When the vacancy-P pair (V<sub>N</sub>–P<sub>Si</sub>) in beta-silicon nitride (charge +1, spin 1/2, on the N site with 3 Si at a mean 1.74 Å, about C1 symmetry, nucleus: N with 1 P at 1.68 Å and 2 Si at 1.76 to 1.77 Å, 1.68 Å from the atom with the most spin) is calculated with DD-PBE0 on HSE06 geometries (remark: this charge is never the stable one), the isotropic ¹⁴N hfcc is 11.4 MHz, the dipolar hyperfine coupling T of ¹⁴N (A∥ = A<sub>iso</sub> + 2T) is 4.09 MHz, the ¹⁴N quadrupole coupling constant e²qQ/h is -2.88 MHz and the N↑ − N↓ in the atom's Voronoi cell is 0.071 electrons.